DFT results

| compound | space group | system | method | remark | result |
|---|---|---|---|---|---|
| hexagonal Co | P63/mmc | isolated [2-1-10] nanowire with a diameter of 0.61 nm, made, 7 atoms in one repeat length | RPBE on rescaled PBEsol geometries | - | highest atom-resolved magnetic moment 1.93 μ_B; lowest signed atom-resolved magnetic moment (positive along the largest moment) 1.76 μ_B; Σμ_i over all atoms in the 7-atom cell 13.02 μ_B |
| Os | P63/mmc | free-standing 1.23 nm diameter [2-1-10] nanowire, 23 atoms per repeat | RPBE on rescaled r²SCAN geometries | functionals differ widely on its moments; its moments gain little, and may vanish with more k-points | highest atom-resolved magnetic moment 0.00 μ_B |
| CoSi | P213 | free-standing 0.44 nm thick (100) film, 8 atomic layers, both faces Co/Si-terminated and cut 0.87 Å above the next Co/Si layer | RPBE on rescaled r²SCAN geometries | the relaxation wasn't fully converged; functionals differ widely on its moments; a lower magnetic state may have been missed | highest atom-resolved magnetic moment 0.00 μ_B |
| WC | P-6m2 | free-standing 0.65 nm diameter [10-10] nanowire, 16 atoms per repeat, as W8C8 | r2SCAN meta-GGA | magnetic here, unlike the bulk, perhaps spuriously; functionals differ widely on its moments | highest atom-resolved magnetic moment 0.18 μ_B; lowest signed atom-resolved magnetic moment (positive along the largest moment) -0.18 μ_B; Σμ_i over all atoms in the 16-atom cell 0.00 μ_B |
| cubic IrAl | Pm-3m | isolated [110] nanowire with a diameter of 1.21 nm, made, 36 atoms per unit cell, composition Al18Ir18 | r2SCAN meta-GGA | magnetic here, unlike the bulk, perhaps spuriously; functionals differ widely on its moments | highest atom-resolved magnetic moment 0.45 μ_B; lowest signed atom-resolved magnetic moment (positive along the largest moment) -0.01 μ_B; Σμ_i over all atoms in the 36-atom cell 3.16 μ_B |
| cubic RuAl | Pm-3m | unsupported 2.95-nm-thick nanosheet with (110) faces, made, 14 atomic layers thick, top surface covered by an ordered nitrogen overlayer at 7.9 atoms nm⁻² | PBEsol on rescaled r²SCAN geometries | functionals differ widely on its moments | highest atom-resolved magnetic moment 0.00 μ_B |
| Ru | P63/mmc | free-standing 0.99 nm diameter [0001] nanowire, 24 atoms per repeat | PBEsol on rescaled r²SCAN geometries | functionals differ widely on its moments | highest atom-resolved magnetic moment 0.41 μ_B; lowest signed atom-resolved magnetic moment (positive along the largest moment) -0.41 μ_B; Σμ_i over all atoms in the 24-atom cell 0.00 μ_B |
| cubic CoSi2 | Fm-3m | isolated [100] nanowire with a diameter of 0.85 nm, made, 24 atoms per unit cell, composition Co8Si16 | r2SCAN meta-GGA | magnetic here, unlike the bulk, perhaps spuriously; functionals differ widely on its moments; a lower magnetic state may have been missed | highest atom-resolved magnetic moment 1.45 μ_B; lowest signed atom-resolved magnetic moment (positive along the largest moment) -1.31 μ_B; Σμ_i over all atoms in the 24-atom cell 1.11 μ_B |
| cubic CoAl | Pm-3m | isolated [110] nanowire with a diameter of 0.93 nm, made, 24 atoms per unit cell, composition Al12Co12 | RPBE on rescaled PBEsol geometries | - | highest atom-resolved magnetic moment 1.20 μ_B; lowest signed atom-resolved magnetic moment (positive along the largest moment) -0.03 μ_B; Σμ_i over all atoms in the 24-atom cell 7.42 μ_B |
| cubic Nb | Im-3m | isolated [100] nanowire with a diameter of 0.65 nm, made, 6 atoms in one repeat length | r2SCAN meta-GGA | magnetic here, unlike the bulk, perhaps spuriously; functionals differ widely on its moments; its moments gain little, and may vanish with more k-points | highest atom-resolved magnetic moment 0.11 μ_B; lowest signed atom-resolved magnetic moment (positive along the largest moment) -0.11 μ_B; Σμ_i over all atoms in the 6-atom cell 0.00 μ_B |
| cubic Rh | Fm-3m | unsupported 0.76-nm-thick nanosheet with (100) faces, made, thickness of 4 atomic planes | PBEsol on rescaled r²SCAN geometries | functionals differ widely on its moments | highest atom-resolved magnetic moment 0.00 μ_B |
| TaN | P-6m2 | free-standing 0.99 nm diameter [10-10] nanowire, 36 atoms per repeat, as Ta18N18 | PBEsol on rescaled r²SCAN geometries | - | highest atom-resolved magnetic moment 0.32 μ_B; lowest signed atom-resolved magnetic moment (positive along the largest moment) -0.20 μ_B; Σμ_i over all atoms in the 36-atom cell 0.95 μ_B |